Simulation summary

Formula; Space group; Case; Functional; Remark; Result
low-density non-crystalline InGaZnO4 (mass density 5.53 g/cm³); -; "O atom (bonded to 2 In and 2 Zn; 3.59 Å from the defect) at an O vacancy (charge 0; the missing O was bonded to 3 In and 1 Zn; nearest metals In at 1.7 Å, Zn at 2.0 Å, In at 2.5 Å, In at 2.9 Å and In at 2.9 Å)"; LAK on r2SCAN geometries; "such values missed their lab check; a learned potential made the glass"; nuclear quadrupole coupling constant C_Q of ¹⁷O 2.02 MHz
second intermediate in the aqueous cleavage of the Si-O bond of Si(OSiH3)2(CH3)-OSiH3 (a cluster model of a low-k organosilicate) by water (helped by H2PO4⁻); -; "3 further explicit waters, etchant at 1 mol/L, associative path; at this point: adduct"; B3LYP-D4/C-PCM; -; Si(central)–O(leaving) bond length 1.878 Å
polar orthorhombic (Pca21) HfO2 with uncompensated vacancies on 1.56% of the O sites; -; stress-free, Hf32O63 cell, uniform polarization reversal with the polar and spacer layers swapping roles; r2SCAN; "not checked against measurements; another path to the same state is lower"; energy barrier to polarisation reversal, ΔEb 77.1 meV per formula unit
CH2NH* → CHNH* + H* on the Si-terminated NiSi2(111) surface; -; -; optB88-vdW//rev-vdW-DF2; the same calculation in rev-vdW-DF2 missed its lab check; "activation energy (Ea) relative to the adsorbed reactant state 0.94 eV; Ea,app (from the gas-phase reactant) -0.51 eV"
gas-phase reaction Hf(CH3)2Cp2 → Hf(CH3)Cp2 + CH3; -; -; a collision-limit estimate on r2SCAN-D4//PBE0-D3(BJ) with Lindemann falloff; not checked against measurements; log10 of the upper-bound rate coefficient in s⁻¹ (300 °C, 100 Pa N2 buffer gas) -5.1
Hf(NMe2)4 adsorbed on bare θ-TaN(0001), ending in Ta; -; coverage 1.12 per nm², intact; r2SCAN+rVV10; "this method missed its lab check; the surface is metastable, as it has a lower form; at best metastable, as a reacted form is lower in r2SCAN+rVV10"; Ead (negative values indicate attraction to the surface) -4.07 eV
clean TiN(100); -; "reaction [C6H5N]H* + HfCl4 → [C6H5N]HfCl3* + HCl at a full inhibitor layer of aniline (bound by aniline → C6H6N* + ½ H2; 4.5 per nm²), less one molecule per cell,, 1.78 nm² cell"; optB88-vdW//r2SCAN+rVV10; not checked against measurements; ΔEr for non-interacting reactants going to non-interacting products 0.99 eV
MeSH adsorbed on bare RuAl(110); -; coverage 1.00 per nm², intact; RPBE; at best metastable, as a reacted form is lower in r2SCAN+rVV10; shortest adsorbate–surface S–Ru distance 2.35 Å
elementary step H2O2* + * → OOH* + H* on W(110); -; -; optB88-vdW//rev-vdW-DF2; "the same calculation in rev-vdW-DF2 missed its lab check; probably too high; only an estimate, as no saddle converged; a reactant or product has no intact minimum"; Ea,app (from the gas-phase reactant) -1.58 eV
gaseous Mo(cod); -; name: (1,5-cyclooctadiene)molybdenum; r2SCAN-D4//ωB97X-D3(BJ); "not checked against measurements; a ground state's spin is unsure"; "adiabatic IP 6.26 eV; electron affinity (adiabatic) 0.54 eV; VDE (anion) 0.50 eV"
wurtzite BeO; P63mc; Cu migration by the vacancy mechanism, path: the lowest for long-range travel within one plane, on Be's site, paired with a vacancy of Be, charge -2; r2SCAN; "a rival form or path lies close; the supercell may bias an open shell's anisotropy; not checked against measurements"; "activation energy for migration under hydrostatic strain, volume change -1.5% 1.977 eV; activation energy for migration under hydrostatic strain, volume change +1.5% 1.971 eV; migration barrier Em (ε_biaxial = -2%, (001) plane) 2.093 eV; migration barrier Em (ε_biaxial = +2%, (001) plane) 1.817 eV; minimum hopping barrier among orientations at ε = -1% under uniaxial stress σ ∥ [100] 1.927 eV; minimum hopping barrier among orientations at ε = +1% under uniaxial stress σ ∥ [100] 1.892 eV"
substitutional Co atom in the top layer of Ru(0001); -; -; r2SCAN+rVV10 on rescaled rev-vdW-DF2 geometries; the same calculation in rev-vdW-DF2 missed its lab check on pure metals; energy of substituting an atom from ferromagnetic solid cobalt for ruthenium, with the removed atom going to solid ruthenium 0.19 eV
dissociation of gaseous HfF4(C2H4) into HfF4 and C2H4; -; -; ωB97M-V//ωB97X-D3(BJ); not checked against measurements; bond dissociation energy at 0 K 0.36 eV
the gas-phase dissociation GaMe3(OH2)⁻ (in loosely held pieces) → GaMe2(OH2)⁻ (as loosely held pieces) + CH3; -; -; ωB97M-V//ωB97X-D3(BJ); "not checked against measurements; the ion is at best metastable; a dipole-bound anion wouldn't show in this basis"; ΔE_diss(0 K) 1.96 eV
alpha-SnO; -; point defect Na(Sn); r2SCAN+rVV10; -; "distance between Na and its nearest neighbor O in the -1 charge state 2.28 Å; distance of the Na atom from the lattice site, charge -1 0.15 Å"
step in which adsorbed AlH(CH3)2 and adsorbed TaI5 react to give adsorbed AlH(CH3)2I and adsorbed TaI4 on Al-terminated Al3Ta(110); -; -; harmonic transition-state theory on RPBE//rev-vdW-DF2; only an estimate, as no saddle converged; "log10 of the forward rate coefficient in s⁻¹ per surface site at 200 °C, for unit coverages of the reactants 2.6; log10 of the forward rate coefficient in s⁻¹ per surface site at 300 °C, for unit coverages of the reactants 4.2; log10 of the forward rate coefficient in s⁻¹ per surface site at 400 °C, for unit coverages of the reactants 5.4; log10 of the backward rate constant in site⁻¹ s⁻¹ at 300 °C and unit coverages -6.8"
Si(100)-(2×1) with 0.5 ML NH2 and 0.5 ML H (one of each on every dimer, NH2 all on one side of the row); -; "band of the Si-N stretch of NH2 bonded to Si (mixed with the motion of the slab's own bonds; 2 modes per cell) at the reacting site before the step N-H* + HfCl4 → N-HfCl3* + HCl, 1.2 nm² cell"; PBEsol; -; intensity-weighted mean harmonic frequency 794 cm-1
dissociation of gaseous SiCl2(NH2)2 into SiCl2(NH2) and NH2; -; -; B2GP-PLYP-D3(BJ)//ωB97X-D3(BJ); not checked against measurements; bond dissociation energy at 0 K 4.69 eV
interface between Ti-terminated rocksalt TiN(111) and fcc Rh(111); -; listed from the bottom up, matched at 7:9 surface cells, strained by up to 0.9%, each crystal's close-packed rows turned from the last one's by 19°; RPBE; "the same calculation in r2SCAN missed its lab check; an idealized interface"; Rh-on-TiN work of adhesion 4.73 J/m²
gas-phase reaction NbI5 + H2O → NbI4(OH) + HI; -; -; CCSD(T)//PBE0-D3(BJ); "not checked against measurements; the barrier from the reactants' complex may be much higher"; apparent enthalpy barrier of the single step at 298 K, relative to infinitely separated reactants 29.7 kJ mol⁻¹
wurtzite AlN; P6_3mc; interstitial tin diffusion, path: the lowest for long-range travel within one plane, charge 0; r2SCAN; "depends on the cell's size; a rival form or path lies close; not checked against measurements"; "ΔP_min, lowest principal value of the transition-state elastic dipole tensor less the orientational average of the ground-state one (P > 0 for expansion) -9.7 eV; intermediate principal value of the saddle-point elastic dipole tensor relative to the orientation-averaged ground state (positive = expansive) -5.9 eV; largest eigenvalue of ΔPij = Pij(saddle) − ⟨Pij(ground state)⟩ averaged over orientations (positive for lattice expansion) 15.4 eV"
a-HfO2 (6.7 OH/nm²); -; "reaction O-H* + Hf(OtBu)4 → O-Hf(OtBu)3* + tBuOH (Hf(OtBu)4 = tetrakis(tert-butoxo)hafnium) at a full inhibitor layer of acetylacetone (enol) (bound by Hacac + OH* → C5H7O2* + H2O; 3.3 per nm²), less one molecule per cell,, 1.19 nm² cell"; r2SCAN+rVV10; "not checked against measurements; a surface atom is drawn up, over an unknown barrier; an unconfirmed saddle; crowded by its periodic images; one patch of a glass that a learned potential made"; energy barrier with respect to the adsorbed state 2.01 eV
fragmentation of surface-bound Mo(N(CH3)2) into adsorbed atomic molybdenum and adsorbed N(CH3)2 on the silicon-terminated Mo3Si(110) facet; -; -; harmonic transition-state theory on r2SCAN+rVV10//rev-vdW-DF2; the same calculation in rev-vdW-DF2 missed its lab check on barriers; "log10 of the rate constant of the forward reaction in s⁻¹ at 200 °C 4.8; log10 of the rate constant of the forward reaction in s⁻¹ at 300 °C 6.3; log10 of the rate constant of the forward reaction in s⁻¹ at 400 °C 7.3; log10 of the backward rate constant in site⁻¹ s⁻¹ at 300 °C and unit coverages 10.7"
an extra Zn atom in amorphous SiO2 with one OH group to six Si; -; Fermi level at mid-gap; DD-PBE0 on r2SCAN geometries; "not checked against measurements; the glass is a bond-switching model; no lower charge was tried"; charge state with the lowest formation energy 2 e